compound; system; functional; remark; result
rock salt magnesium monoxide; chromium at the magnesium position, charge +1, spin 3/2, about Oh symmetry, nucleus: Mg with 6 O at 2.08 to 2.12 Å, 2.99 Å from the atom with the most spin, mean of 12 alike; DFT-HSE06; -; "magnesium-25 quadrupole coupling constant eQV_zz/h -0.95 MHz; spin density integrated over the atom's Voronoi cell 0.001 electrons"
α-cristobalite SiO2(101) with 4.9 single silanols per nm²; "band of the O-H stretch of weakly hydrogen-bonded OH bonded to Si (the lower in wavenumber of 2 such; one mode per cell) at the reacting site before the step O-H* + Ru(EtCp)(dmpd) → O-Ru(EtCp)* + Hdmpd (dmpd = 2,4-dimethylpentadienyl), 1.6 nm² cell"; DFT-PBEsol; not checked against measurements; per-cell infrared absorption intensity for light polarized normal to the surface 15 km/mol
oxygen vacancy in amorphous In–Ga–Zn–O (In:Ga:Zn = 2:1:3); average over 4 sites, each O site surrounded by 2 In + 2 Zn; DFT-HSE06; "a learned potential made the glass; not checked against measurements; the RPA puts such levels lower in energy; leaves out sites that trap nothing; some of its traps are shallow in r2SCAN, and may ionise in a larger cell"; (2+/0) transition level below the conduction band -0.02 eV
monoclinic hafnium(IV) oxide; barium at the hafnium position neighboring niobium at the hafnium position, q = -2, S = 1/2, approximately C1 symmetry; DD-PBE0 on HSE06 geometries; -; "sum of Ba atomic spin populations 0.00 electrons; sum of Hf atomic spin populations 0.04 electrons; sum of Nb atomic spin populations 0.75 electrons; sum of O atomic spin populations 0.21 electrons"
regular Si-N bond near the nitrided SiO2/4H-SiC interface on the polar faces; 1.6 Å into the amorphous SiO2 from interface 1, the Si face, (0001), of 4H-SiC against nitrided SiO2, total charge 0, reaction: Si-N + HF → Si-F + H-N; RPBE; "one path at one site in one model; may include a change elsewhere in the stack; not checked against measurements"; "forward energy barrier 1.35 eV; back-reaction barrier, E_b,rev 1.17 eV; reaction energy 0.19 eV"
indium gallium oxide (amorphous, 1 In per 2 Ga); "O atom (bonded to 1 In and 2 Ga; 3.98 Å from the defect) at interstitial H (charge -1; as a hydroxyl; nearest metals Ga at 2.4 Å, In at 2.6 Å, Ga at 2.7 Å, Ga at 2.8 Å and Ga at 3.1 Å)"; DFT-r2SCAN; "such values missed their lab check; a learned potential made the glass; metals trap two of the electrons, and in HSE06 such forms are almost never as stable as charge +1; includes a lasting rearrangement of the glass"; "¹⁷O C_Q 4.89 MHz; η_Q 0.48"
CH3CH(CH3)OH adsorbed on the Ru(0001) surface precovered with 2.9 × 10^14 CH2CHCH2/cm²; simulation cell of 1.02 nm² in the surface plane; optB88-vdW//rev-vdW-DF2; "the same calculation in rev-vdW-DF2 missed its lab check on clean surfaces; it binds differently on the clean surface"; weakening of adsorption relative to the clean surface (positive if weaker) 0.18 eV
interstitial O near the interface of amorphous HfO2 on amorphous InGaZn4O7; 0.1 Å into the amorphous InGaZn4O7 from interface 2, bonded to 2 O at charge +2, bonded to 1 Ga + 1 Hf + 1 Zn at charge -2; DFT-HSE06; "one site in one model; a metastable level; the glass itself may hold the carrier; this method missed its lab check; includes rebonding"; ΔQ = (Σ m_i ΔR_i²)^½ between charge states 0 and -1 19.0 amu^½ Å